With ωB97X-D3(BJ), we obtain for gaseous CH2SiMe3⁻ (singlet, anion of: trimethylsilylmethyl radical) a Si-C bond length (min.) of 1.773 Å, a length of the longest Si–C bond of 1.929 Å, a C-H bond length (min.) of 1.101 Å and a length of the longest C–H bond of 1.107 Å.